Computed values

Zn2Rh4Sr3, film, in (001) orientation,, around 8 Å in thickness, indices relative to the ordered structure's axes, outermost Rh exchanged for Pt by WC+SOC → E_vac − EF 2.84 eV
PdTiP (#62), (001) surface, 7.3-Å-thick slab by DFT-PBEsol → density of states within about 0.2 eV of the Fermi energy 0.980 states/eV per atom
In5N2P3 (#8), (010) surface, 3.9-Å-thick slab by DFT-PBEsol → calculated band gap 1.63 eV
Pd2La2Ca (#127) by PET-OMAD-S (machine-learned potential) → polycrystalline shear modulus in the Voigt-Reuss-Hill approximation 16.85 GPa, VRH Young's modulus 45.91 GPa, C11 66.71 GPa, C12 45.41 GPa, C13 49.84 GPa, C33 80.97 GPa
TiCrAgS4 (#10), neutral Cr_Ti, supercell of 28 atoms by DFT-r2SCAN → average nearest-neighbor outward relaxation at the defect site -0.026 Å, max. displacement of host atoms 0.069 Å
ZnSc3O (#176), N_O, 1 of 6 replaced by DFT-r2SCAN → density of states within about 0.4 eV of the Fermi energy 0.754 states/eV per atom
CuY2Mg2 (#72), (100) surface, 12.7-Å-thick slab by HSE12 → E_vac − EF 2.81 eV
ordered SrS0.8Se0.2 (#12), (100) surface, 12.3-Å-thick slab by TM → valence band maximum below the vacuum level 3.46 eV
Sn12CuAu6 (#148), (10-11) surface, 7.7-Å-thick slab by optB86b-vdW → calculated band gap 0.00 eV
Ga4InAs2Sb3 (#160), Se_Sb (site 3 of 3), 1 of 9 replaced by DFT-PBEsol (remark: doubtful: it relaxed to a cell whose proportions differ from the given one's by over 8%) → ΔE_sub -0.07 eV
Rh4YSr2Sb3 (#115), neutral Sr_Rh (site 3 of 3), supercell of 30 atoms by DFT-PBEsol (remark: doubtful: the average over energy may be far from the value at the Fermi level itself, and can even change the other way) → density of states within about 0.4 eV of the Fermi energy 0.609 states/eV per atom
Ag9Cu (P4/m) by EAM (force field) → polycrystalline shear modulus in the Voigt-Reuss-Hill approximation 29.56 GPa, VRH Young's modulus 81.18 GPa, C11 139.2 GPa, C12 85.17 GPa, C13 96.65 GPa, C33 124.9 GPa